crystal & space group & method & remark & Debye temperature from elastic constants [K] \\
\hline
CuGeF$_6$ & P-1 & PBEsol & - & 356.2 \\
Sr$_2$AlO$_3$H & I4mm & PBEsol & - & 527.8 \\
GeSi$_4$C & Cm & HSE06 & - & 656.6 \\
Ti$_3$Mo$_5$ & Amm2 & PBEsol & - & 347.1 \\
W2TiCr3 & Amm2 & PBEsol & - & 416.2 \\
IrPd & P4/mmm & vdW-DF & - & 315.9 \\
Al$_2$B$_3$P$_5$ & Imm2 & PET-OMAD-S (machine-learned potential) & - & 725.3 \\
Ca2MgS3 & P-3m1 & vdW-DF3-opt2 & - & 481.4 \\
K2PdS2 & Cmc21 & PBEsol & - & 237.2 \\
TiMo$_2$Al & Ama2 & PBEsol & - & 458.5 \\
Cu2GeSTe2 & Imm2 & HSE06 & - & 248.7 \\
AgTaS$_3$ & Cmcm & PBEsol & - & 301.3 \\
CdSnGeZnO4 & Pm & MACE-MPA-0 (machine-learned potential) & - & 228.2 \\
ScGa$_4$AlN$_6$ & P3m1 & PBEsol & - & 595.5 \\
RbTlHfF$_6$ & P312 & vdW-DF3-opt2 & - & 142.6 \\
Rb$_4$HIBr$_2$ & P2/m & optB88-vdW & - & 139.5 \\
ReMo$_2$Mn & F-43m & PBEsol & not the ground state & 374.1 \\
RbAuH$_3$ & I4/mmm & optPBE-vdW & - & 171.9 \\
RhPt$_2$Zn & P4/mmm & PBEsol & - & 318.5 \\
TiNbPtAl3 & Amm2 & PBEsol & - & 442.3 \\
Ba2Ag2SeTeBr2 & P4mm & HISS+SOC & - & 160.9 \\
Li$_2$ZnSc$_2$Se$_4$S & Cm & PBEsol & - & 194.6 \\
HfPtGe & P6$_3$mc & PET-MAD-S 1.6 (machine-learned potential) & - & 251.2 \\
Cd$_2$Zn$_2$SSe$_3$ & P3m1 & LDA & - & 231.9 \\
Rh5Sn & Cmmm & PBEsol & - & 407.7 \\
LiInMn2Sn2 & Imma & MACE-MPA-0 (machine-learned potential) & - & 182.7 \\
Ir$_3$RhCu & Cm & PET-OMat-S (machine-learned potential) & - & 374.8 \\
HfCu & P4/nmm & SOGGA & - & 298.0 \\
Ir$_2$CuZn & P4mm & vdW-DF2 & - & 277.0 \\
AlPb$_3$ & Pm-3m & PBEsol & doubtful & 107.5 \\
K3RbCdAs2 & R3m & PBEsol & - & 159.4 \\
Ga3BN2P2 & Pm & PET-OMat-S (machine-learned potential) & - & 570.5 \\